Simulation summary

| formula | system | theory | remark | result |
|---|---|---|---|---|
| the reactant complex of the gas-phase oxidative addition Rh(C2H4)Cp + SiH2Cl2 → RhH(SiHCl2)(C2H4)Cp | singlet | ωB97X-D3(BJ) | - | entropy with respect to the infinitely separated reactants (298 K, 1 bar) -171.7 J/(mol K); length of the extra rhodium-chlorine bond connecting the two reaction partners 2.41 Å; Mayer bond order of the additional Rh–Cl bond between the two reactants 0.43; Hirshfeld charge of the first reactant fragment 0.06 e |
| body-centered cubic Nb | Ti substitutional (Ti(Nb)) | RPBE | the same calculation in PBEsol missed its lab check | defect relaxation volume -0.9 Å³; strain derivative of the formation energy under tensile biaxial strain in the (110) plane 5 meV/%; strain coefficient of the formation energy for uniaxial stress along [100], tension positive 3 meV/% |
| diamond cubic Si | S–H complex (S(Si)–H(i)), spin-polarized, total moment 0 μB at charge state +1 and 1 μB at charge state 0 | HISS | depends on the cell's size; such values missed their lab check | FWHM at 0 K of the luminescence from hole capture by a centre of charge 0 0.07 eV |
| reaction iPr-amd* → CH3CH(CH3)NC(CH3)NC(CH3)CH3* + H* on Cu(111) | iPr-amd: N,N'-diisopropylacetamidinate | rev-vdW-DF2 | not checked against measurements | ΔE_r (each adsorbed species calculated separately) 0.65 eV |